Computed values

When C₅H₆N₂S₅ (P1̄) is calculated with HSE06+D3, the calculated band gap is 1.9 eV.

We ran DFT (r2SCAN) on U₃ReO₁₂ (Im3̄m) (+0.75% biaxial strain in the (110) plane) (remark: doubtful: the cells may be in different spin or electronic states, so their differences needn't come from the stated change) and found that its density of states within about 0.4 eV of the Fermi level is 0.262 states/eV per atom, its spin polarisation near the Fermi level is 66.45 %, its largest spin moment on one atom is 0.443 μB and its energy relative to the unstrained cell is -2.237 meV/atom.

When Nb₄W₅ (P3̄m1) is calculated with DFT (PBEsol), the lowest optical phonon at the zone centre (negative if imaginary) is 109.8 cm⁻¹.

When YSc₃O₆ (R3̄) is calculated with hybrid DFT (HSE06), the mean electron mass is 1.27 electron masses.

When AgCuBr₆ (P312) is calculated with DFT-LDA (remark: doubtful: it includes the strain energy of another functional's geometry), the energy of formation is -0.4 eV per atom.

We ran PBEsol+U on NbO (P4/nmm) and found that its calculated band gap is 0.0 eV. Measurements on NbO (phase not stated) find a band gap of 0 eV (a metal, no gap).

We ran DFT (PBEsol) on CrCoNi₂ (C222) (on the lattice of CrRhNi2) and found that its net moment is 0.1 μB per atom.

We ran SevenNet-0 (machine-learned potential) on La₂AsN (P4/mmm) and found that its volume is 24 Å³ per atom.

We ran DFT (r2SCAN) on Mn₂CuPb (F4̄3m) and found that its density of states within about 0.2 eV of the Fermi level is 0.407 states/eV per atom, its mean Fermi velocity is 4.868 10⁵ m/s, its spin polarisation near the Fermi level is 21.41 % and its largest spin moment on one atom is 3.914 μB.

We ran DFT (PBEsol) on Pd4In3Sn3 (Pm) and found that its energy of formation is -0.4 eV per atom.

We ran DFT (PBEsol) on calcium carbide (CaC₂) (I4/mmm) (-3.6% biaxial strain in the (110) plane) and found that its hole mass (harmonic mean over directions) is 1.725 m_e, its energy relative to the unstrained cell is 28.07 meV/atom and its mean in-plane stress, positive in tension is -8.754 GPa.

When CClN (Pmmn) is calculated with HSE06+D3 (remark: doubtful), the mean electron mass is 0.74 electron masses.

We ran GFN1-xTB (tight binding) on NiRu₇ (Fm3̄m) and found that its volume is 14 Å³ per atom.

We ran MACE-MPA-0 (machine-learned potential) on Sr4Hg5La (P4/mmm) and found that its bulk modulus is 31 GPa.

We ran DFT (PBEsol) on Ni₃AgCu₂Al₂ (R3m) and found that its energy of formation is -0.2 eV per atom.

We ran vdW-DF-cx on CsLi₃Ta₄O₁₂ (Im3̄) and found that its hole mass (harmonic mean over directions) is 0.925 m_e.

When CsAs4N3O6 (P6/mmm) is calculated with r2SCAN+rVV10, the volume is 17 Å³ per atom.

We ran DFT (PBEsol) on Mn₃Fe₃Pt₂Ni₂ (P4mm) and found that its lattice constant a is 2.719 Å, its lattice constant c is 16.54 Å, its density is 11.41 g/cm³ and its mean distance to the nearest neighbour is 2.487 Å.

We ran BLYP on In₂VF₆ (C2/m) (spins alternating (110) planes) and found that its net moment is 0.0 μB per atom.

We ran r2SCAN-L on CuGaBr₄ (I4̄) (remark: doubtful: it relaxed to a cell whose proportions differ from the given one's by over 8%) and found that its volume is 29 Å³ per atom.

We ran TPSS on ordered Hf₀.₅Zr₀.₅B (P4/mmm) and found that its density of states within about 0.2 eV of the Fermi level is 0.570 states/eV per atom and its mean Fermi velocity is 6.543 10⁵ m/s.

When Rb2CrCl2Br2 (I4/mmm) (spins alternating (001) planes) is calculated with DFT (r2SCAN), the net moment is 0.0 μB per atom.

We ran MACE-MPA-0 (machine-learned potential) on WRu₅ (P6̄2m) and found that its energy of formation is 0.0 eV per atom.

We ran PET-MAD-S 1.6 (machine-learned potential) on Sr2Sn2SeS3 (I4/mmm) and found that its bulk modulus is 52 GPa.